DFT results

* bare Cu2O(111), surface Cu atom (bonded to 2 O, and to Cl of the adsorbate; level with the adsorbate-free surface's top heavy atom) beside reacted Si2Cl6 (split into Cl4Si2 (on Cu and O) and 2 × Cl (on Cu)), coverage 0.81 per nm²: HSE06 ΔSCF on r²SCAN+rVV10 geometries (remark: its lab check passed, but had no case like this; another termination may be more stable; the surface is metastable, as it has a lower form; other products may be lower; less sure, as electrons probably drifted into a level that the hole pulls down; less sure for a transition metal in a compound) Cu 2p3/2 CLS relative to the substrate component -0.15 eV